ωB97M-V/SMD//B3LYP-D4 predicts that breaking of the Si-Si bond in SiH₂(NH₂)-SiH₃ by HF₂⁻ in water (silicon-rich nitride modelled as a cluster) (3 added explicit waters, c(etchant) = 1 mol/L, along the associative path) (remark: this method missed its lab check) has a Gibbs free energy of intermediate 3 (bond cleaved, new group on the central atom) relative to the separated reactants at 25 °C of -8.7 kJ/mol, a ΔG‡ of TS4 (H transfer) measured from the separated reactants at 25 °C of 11.4 kJ/mol and a G_rel of the product complex (25 °C, reference: infinitely separated reactants) of -130.9 kJ/mol.